First-principles data

the reaction Si(CH3)3* → Si(CH3)2* + CH3* on W(110)
functional: optB88-vdW//rev-vdW-DF2
remark: the same calculation in rev-vdW-DF2 missed its lab check
reaction barrier measured from the adsorbed reactant: 0.50 eV

c-indium sesquioxide, Si-for-In substitution paired with the O self-interstitial, in its lowest form at each charge
functional: HSE
remark: not checked against measurements
double donor level (+2/+1) above E<sub>v</sub>: 0.64 eV
∂(ε(+2/+1) − E<sub>VBM</sub>)/∂P: -8 meV/GPa
pressure coefficient of the (+2/+1) transition level relative to the conduction band, as depth below the CBM: 45 meV/GPa

gaseous dmae, name: 2-dimethylaminoethoxyl radical
functional: ωB97X-D3(BJ)
vibrational zero-point energy: 3.845 eV

amorphous SiO2 with 4.1 OH per nm², etch step (*O)2SiF2 + CF2(g) → (*O)SiF2-CF2-*O (CF2 inserting into the Si-O back bond; once the site has reacted with 1 HF), at a site with one Si that starts bonded to F at 1.57, F at 1.58, O at 1.59 and O at 1.61 Å, whose 1.61 Å bond breaks, 1.45 nm² cell
functional: rev-vdW-DF2//r2SCAN+rVV10
remark: not checked against measurements; one patch of a glass that a learned potential made; one site of one small amorphous model; the surface is metastable, as it has a lower form
energy of adsorption before reaction (negative = favourable): -0.34 eV
product energy relative to the separated reactants: -0.96 eV
reaction energy at the most favourable site found (product relative to separated reactants): -1.02 eV

acac* → CH<sub>3</sub>CCHC(CH<sub>3</sub>)O* + O* reaction on cobalt/silicon-terminated CoSi(100), acac: acetylacetonate
functional: rev-vdW-DF2
remark: this method missed its lab check; the barrier may be too low, as DFT didn't follow the whole path
reaction barrier measured from the adsorbed reactant: 0.83 eV

reaction Rh(EtCp)(cod)(g) + 9/4 (CH3)3CNH2(g) → Rh(s) + 87/8 C2H4(g) + 9/4 HCN(g), cod: 1,5-cyclooctadiene
functional: RPBE//rev-vdW-DF2
remark: this method missed its lab check, putting depositions too far uphill
ΔE<sub>rxn</sub> (electronic): 8.74 eV
Gibbs free energy change at 200 °C for gaseous reactants and products each at 1 bar: -0.34 eV
Gibbs free energy change at 300 °C for gaseous reactants and products each at 1 bar: -2.02 eV
Gibbs free energy change at 400 °C for gaseous reactants and products each at 1 bar: -3.68 eV

diamond-cubic germanium, substitutional Al atom paired with a substitutional N atom, at the measured lattice, charge -2, atom: Ge with 1 N at 1.91 Å and 3 Ge at 2.44 to 2.55 Å, 1.9 Å from the defect
functional: r2SCAN ΔSCF
remark: such values missed their lab check; one k-point can split like atoms by about 0.3 eV
Ge 2p core-level shift relative to the perfect crystal: 0.06 eV
Ge 2p BE shift due to initial-state effects, relative to the perfect lattice: -0.09 eV
screening contribution to the Ge 2p binding-energy shift with respect to the pristine crystal: 0.15 eV

180° domain wall on the (10-10) plane in wurtzite Al<sub>0.500</sub>Mg<sub>0.250</sub>Zr<sub>0.250</sub>N, the zigzag inversion boundary IDB*, one random arrangement of 216 sites
functional: r2SCAN on r2SCAN+rVV10 geometries
remark: not checked against measurements
wall energy: 144 mJ/m²
mean energy barrier for one-step propagation of a planar domain wall: 227 mJ/m²

gas-phase dissociative electron attachment e⁻ + SnCl(OMe) → SnCl + OCH3⁻
functional: r2SCAN-D4//ωB97X-D3(BJ)
remark: not checked against measurements
thermochemical reaction threshold ΔE(0 K): 1.92 eV

hexagonal SrNi<sub>2</sub>Ge (P6<sub>3</sub>/mmc, #194)
functional: RPBE + Boltzmann transport
remark: the same calculation in r2SCAN missed its lab check
ρ<sub>a</sub>(295 K), phonon-limited: 8.55 μΩ·cm
ρ<sub>ph</sub> along the c axis at 295 K: 110 μΩ·cm
average electrical resistivity over crystal directions at 295 K, phonon scattering only: 12.3 μΩ·cm

Al<sub>2</sub>O<sub>3</sub> in the amorphous state, one Ar atom, at one cell's lowest site, centred 2.31 Å from the nearest atom of the undisturbed glass, closest contact Ar to O 2.54 Å, at rest
functional: r2SCAN+rVV10
remark: a learned potential made the glass
highest harmonic eigenfrequency of the guest with the glass immobilised: 250 cm⁻¹
2nd highest harmonic frequency of the guest (host atoms fixed): 170 cm⁻¹
3rd highest guest harmonic frequency in the frozen-host approximation: 90 cm⁻¹

acidic Si-O hydrolysis of Si(OH)<sub>3</sub>-OAl(OH)<sub>2</sub>(H<sub>2</sub>O) (Al silicate cluster) with H<sub>3</sub>O⁺(aq), 3 further explicit waters, etchant at 1 mol/L, associative path
functional: r2SCAN-D4/SMD//B3LYP-D4
remark: this method missed its lab check; includes the metal's uptake of water; the metal may hold too few waters; forms with a further bridge, which can be much lower, were left out
reactant-complex free energy at 25 °C, referenced to the free reactants: -19.6 kJ/mol
Gibbs free energy at 25 °C of adduct intermediate Int1 referenced to the infinitely separated reactants: 43.3 kJ/mol
ΔG of TS2 vs. separated reactants (H transfer, 25 °C): 54.3 kJ/mol
free energy of intermediate 2 (an adduct) with respect to the isolated reactants at 25 °C: 46.9 kJ/mol
free energy at 25 °C of the third activated complex (cleavage of the Si-O bond) with the separated reactants taken as zero: 50.7 kJ/mol
Gibbs energy ΔG of the post-reactive complex relative to the reactants at infinite separation (25 °C): 1.8 kJ/mol

reaction SiHI<sub>2</sub>(g) + e⁻ → SiHI⁻(g) + I(g)
functional: PBE0-D3(BJ)//ωB97X-D3(BJ)
remark: not checked against measurements
thermochemical reaction threshold ΔE(0 K): 0.54 eV

hexagonal tungsten monocarbide (P-6m2, #187), Ru diffusion via vacancies, on C's site, paired with a vacancy of C
functional: PBEsol on r2SCAN geometries
remark: not checked against measurements; an upper bound; activation energies built on it missed their lab check
barrier to migration parallel to the (001) plane: 3.54 eV
upper limit on the migration energy for diffusion in all three dimensions: 5.13 eV
maximum saddle-point energy of the dopant-moving jumps, with the lowest dopant–vacancy pair as zero: 1.79 eV

Mo(NH<sub>2</sub>)F<sub>5</sub>* + H* → Mo(NH<sub>2</sub>)F<sub>4</sub>* + HF* on the Mo/N-terminated β-Mo<sub>2</sub>N(001) surface
functional: rev-vdW-DF2
length of the breaking Mo-F bond in the transition state: 2.24 angstrom
TS F···H distance (bond formation): 1.20 angstrom
TS imaginary mode frequency with a frozen slab (absolute value): 898 cm⁻¹
Q<sub>ads</sub>^TS (Bader, net): -1.29 e
zero-point energy correction to the forward activation energy: -0.03 eV

amorphous InGaZnO4 with 6.9 OH per nm², surface Ga atom (bonded to 4 O, and to N of the adsorbate; 0.8 Å below the adsorbate-free surface's top heavy atom) beside intact adsorbed Zr(NMe2)4, coverage 0.86 per nm²
functional: HSE06 ΔSCF on r2SCAN+rVV10 geometries
remark: its lab check passed, but had no case like this; one small patch, and a learned potential made the glass; the surface is metastable, as it has a lower form; at best metastable, as a reacted form is lower
ΔE<sub>B</sub>(Ga 2p3/2) relative to the substrate line: 0.03 eV